DFT results

- MgYSc2Zn4 (space group R-3m, rhombohedral), (10-10) slab, 6.8 Å slab: HSE06 density of states within about 0.2 eV of the Fermi level 0.585 states/eV per atom
- Nb2Ru (space group P-3m1, trigonal), (11-20) slab, 4.5 Å slab: HSE06 density of states within about 0.2 eV of the Fermi level 0.852 states/eV per atom
- Sc2ZrO (space group P63/mmc, hexagonal), (11-20) slab, 4.7 Å slab: PBEsol density of states within about 0.2 eV of the Fermi level 1.324 states/eV per atom
- WMoAl2 (space group P4mm, tetragonal), (110) slab, 4.6 Å slab: HSE06 density of states within about 0.2 eV of the Fermi level 0.257 states/eV per atom
- In2AlTe4 (space group I-42m, tetragonal): TM density of states within about 0.2 eV of the Fermi level 0.319 states/eV per atom
- Ca4AuSnN2 (space group Amm2, orthorhombic), (110) slab, 4.3 Å slab: PBEsol density of states within about 0.2 eV of the Fermi level 0.502 states/eV per atom
- CoCu2Al4 (space group C2/m, monoclinic), (110) slab, 7.9 Å slab: BEEF-vdW density of states within about 0.2 eV of the Fermi level 0.518 states/eV per atom
- V4Ru4Ni5 (space group I4/m), (100) surface, 4.6 Å film: r2SCAN+rVV10 density of states within about 0.2 eV of the Fermi level 0.928 states/eV per atom
- MnSi2 (space group I4/mmm, tetragonal), (001) slab, 11.0 Å slab: LDA (VWN) density of states within about 0.2 eV of the Fermi level 0.655 states/eV per atom, spin polarisation near the Fermi level 29.00 %, largest spin moment on one atom 0.858 μB
- MnNi2Al3, (110) thin film, thickness ≈ 8 Å, In substituted for the outermost Al: PBEsol density of states within about 0.2 eV of the Fermi level 0.504 states/eV per atom, spin polarisation near the Fermi level -3.31 %, largest spin moment on one atom 2.765 μB
- BaMg2PtAu (space group I4mm): HSEsol density of states within about 0.2 eV of the Fermi level 0.362 states/eV per atom
- NiPSe3 (space group R-3, rhombohedral), freestanding sheet, layer count 2: rev-vdW-DF2 (remark: not the ground state) density of states within about 0.2 eV of the Fermi level 0.663 states/eV per atom, spin polarisation near the Fermi level 11.55 %, largest spin moment on one atom 0.623 μB